DFT results

| Formula | Symmetry | Case | Method | Remark | Result |
|---|---|---|---|---|---|
| CuGeF6 | R-3 | - | r²SCAN | - | electronic DOS in a window of about ±0.2 eV centered on the Fermi energy 0.576 states/eV per atom; DOS spin polarization near EF -100 %; maximum local spin moment 0.814 Bohr magnetons |
| BaIrGeO6 | P312 | +2% biaxial strain in the (0001) plane | N12 | - | electronic DOS in a window of about ±0.2 eV centered on the Fermi energy 0.448 states/eV per atom; DOS spin polarization near EF 44.17 %; maximum local spin moment 1.225 Bohr magnetons; energy relative to the unstrained structure 8.575 meV atom⁻¹; direction-averaged in-plane stress σip (positive for tension) 5.020 GPa |
| DyFe3B2 | P6/mmm | +4.5% shear strain between [11-20] and [0001] | r²SCAN | - | electronic DOS in a window of about ±0.2 eV centered on the Fermi energy 0.927 states/eV per atom; DOS spin polarization near EF -73.08 %; maximum local spin moment 4.630 Bohr magnetons |
| Nb4Co3 | P6/mmm | - | WC | - | electronic DOS in a window of about ±0.2 eV centered on the Fermi energy 0.976 states/eV per atom |
| TiAgGa | P63/mmc | - | HSE | - | electronic DOS in a window of about ±0.2 eV centered on the Fermi energy 0.572 states/eV per atom |
| BaSbAs2 | C2/m | at 1 GPa | r²SCAN | - | electronic DOS in a window of about ±0.2 eV centered on the Fermi energy 0.059 states/eV per atom |
| PrMo2Si2C | P4/mmm | -1.5% biaxial strain in the (001) plane | r2SCAN+rVV10 | - | electronic DOS in a window of about ±0.2 eV centered on the Fermi energy 0.461 states/eV per atom; energy relative to the unstrained structure 10.70 meV atom⁻¹; direction-averaged in-plane stress σip (positive for tension) -7.185 GPa |
| TiIrRhCd | F-43m | - | GGA-PBEsol | - | electronic DOS in a window of about ±0.2 eV centered on the Fermi energy 0.239 states/eV per atom; average Fermi velocity 3.809 10⁵ m/s |
| InAl3N2P2 | Cmm2 | - | LDA | - | electronic DOS in a window of about ±0.2 eV centered on the Fermi energy 0.105 states/eV per atom |
| Sn3Te4 | C2/m | at 4.5 GPa | GGA-PBEsol | - | electronic DOS in a window of about ±0.2 eV centered on the Fermi energy 0.320 states/eV per atom |
| Sc2Rh4Cu2B | I4/mmm | - | LDA | - | electronic DOS in a window of about ±0.2 eV centered on the Fermi energy 0.287 states/eV per atom |
| Nb2Ti2BiSb | I4mm | - | r²SCAN | - | electronic DOS in a window of about ±0.2 eV centered on the Fermi energy 0.700 states/eV per atom |
| Si5C2Sn3 | Cm | - | BEEF-vdW | - | electronic DOS in a window of about ±0.2 eV centered on the Fermi energy 0.198 states/eV per atom |
| Cd3HgS3Se | P4/mmm | - | vdW-DF2 | - | electronic DOS in a window of about ±0.2 eV centered on the Fermi energy 0.188 states/eV per atom |
| TiIrCo4 | F-43m | +2.4% uniaxial strain along [001], other dimensions held | MS-B86bl | doubtful | electronic DOS in a window of about ±0.2 eV centered on the Fermi energy 0.931 states/eV per atom; DOS spin polarization near EF -48.35 %; maximum local spin moment 1.680 Bohr magnetons |
| Ta2CoNiSi4 | Pm | - | r2SCAN+rVV10 | - | electronic DOS in a window of about ±0.2 eV centered on the Fermi energy 0.384 states/eV per atom |